Within DFT-r2SCAN, cubic ordered CdSe0.25S0.75 (P-43m) is found to have a bulk modulus of 59 GPa.
rhombohedral AlBiScLaO6 (R3) was studied in MACE-MPA-0 (machine-learned potential), where its bulk modulus equals 135 GPa.
Within MACE-MPA-0 (machine-learned potential), monoclinic B3N2P (Cm) (remark: doubtful) is found to have a bulk modulus of 90 GPa.
tetragonal ordered Si0.5Ge2.5C (P-42m) was studied in GFN1-xTB (tight binding), where its bulk modulus equals 97 GPa.